Simulation summary

Task: estimate the HSE06 result for Si on B's site next to Si on B's site in h-BN (P63/mmc) (at the measured lattice, charge +1, spin 1/2, about C1 symmetry, nucleus: N with 3 B at 1.45 Å, 3.07 Å from the atom with the most spin).
Answer: smallest-magnitude principal value of the ¹⁴N hyperfine tensor 9.75 MHz, principal component of A(¹⁴N) with the second-largest magnitude 9.79 MHz, largest-magnitude principal value of the ¹⁴N hyperfine tensor 19.1 MHz and core-polarization contribution to the ¹⁴N isotropic hyperfine coupling constant -2.70 MHz

Q: What does HSE06 give for Si on Al's site next to Y on Al's site in wurtzite AlN (P63mc) (charge 0, spin 1/2, about C1 symmetry, nucleus: N with 1 Si at 1.81 Å and 3 Al at 1.90 to 1.96 Å, 1.81 Å from the atom with the most spin)?
A: The smallest-magnitude principal value of the ¹⁴N hyperfine tensor is 43.9 MHz, the principal component of A(¹⁴N) with the second-largest magnitude is 44.0 MHz, the largest-magnitude principal value of the ¹⁴N hyperfine tensor is 52.1 MHz and the core-polarization contribution to the ¹⁴N isotropic hyperfine coupling constant is -1.80 MHz.